Computed values

crystal	system	theory	remark	result
otherwise passivated Si(001)-(2×1):Cl surface	reaction PCl3(g) → PCl2* + Cl* (dissociative adsorption) at the two atoms of one dimer (bare Si and bare Si), 2.36 nm² cell	r2SCAN+rVV10	this method missed its lab check on barriers	activation energy from the adsorbed state 0.12 eV; saddle-point energy relative to the reactant asymptote -0.80 eV; energy barrier in the reverse direction 2.03 eV; maximum cumulative rise in energy from any state to a later one on the reaction profile, net of any dips 0.12 eV
α-cristobalite SiO2(101) with 4.9 single silanols per nm²	reaction O-SiMe2(NMe2)* + MeOH → O-SiMe2(OMe)* + HNMe2 (co-reactant's ligand exchange; following O-H* + SiMe2(NMe2)2 → O-SiMe2(NMe2)* + HNMe2; the grafted Si is bonded to one O of the surface), 1.63 nm² cell	RPBE//r2SCAN+rVV10	r2SCAN+rVV10 missed its lab check on barriers; a higher saddle may lie on the way	activation energy from the adsorbed state 1.61 eV; ΔE_TS with reactants at infinite separation as reference 1.35 eV
Si0.5Ge0.5(100)-(2×1), with one H on each dimer atom	etch step H(g) → H (on the site's own Si), with the surface's Ge-Si (the named bond) parted (the first reaction of H• near the Si-Ge back bond of (*Ge)2SiH2; once the site has reacted with 1 H2), at a site where one Si atom starts bonded to H at 1.49, H at 1.49, Ge at 2.38, Ge at 2.38 Å, 1.22 nm² cell	r2SCAN+rVV10	this method missed its lab check on barriers; another bond may react more easily; no saddle was found; one random arrangement of the alloy; semilocal DFT tends to lower or remove radicals' barriers	activation barrier relative to the initial state 0.00 eV
(0001) surface of β-Si3N4 covered by 6.0 NH2 and 6.0 NH per nm²	reaction N-MoCl4* + NH3 + NH3 → N-MoCl3(NH2)* + NH3·HCl (co-reactant's ligand exchange; following N-H* + MoCl5 → N-MoCl4* + HCl; the grafted Mo is bonded to one N of the surface; one surface proton has also moved), 1.50 nm² cell	rev-vdW-DF2//r2SCAN+rVV10	r2SCAN+rVV10 missed its lab check on barriers; the saddle may be that of another motion	activation energy from the adsorbed state 0.95 eV; ΔE_TS with reactants at infinite separation as reference -0.25 eV; reverse activation energy from an intermediate 0.53 eV
bare TiN(100)	reaction MoCl5 → MoCl4* + Cl* at a full inhibitor layer of butyltrihydroxysilane (bound by Si(nBu)(OH)3 → SiC4H11O3* + ½ H2; 5.6 per nm²), 1.78 nm² cell	rev-vdW-DF2//r2SCAN+rVV10	not checked against measurements; a surface atom is drawn up, over an unknown barrier; from a constrained structure, not a true saddle; its electronic state is in doubt; the adsorbed precursor is ionized, so this holds only at about one per cell	activation barrier from the adsorbed state 5.61 eV
bare a-InGaZnO4 slab	etch step (*F)2(*O)2(*OH)GaF → the surface without it + GaF3(g) (GaF3 leaving; once the site has reacted with 3 HF), 1.16 nm² cell	HSE06-D3(BJ)//r2SCAN+rVV10	not checked against measurements; one patch of a glass that a learned potential made; other bonds change too; the products lie above the transition state; the saddle covers only part of the step; the saddle may be that of another motion	activation energy barrier 1.22 eV; effective barrier including desorption, defined as the largest rise from any state to a later state 3.48 eV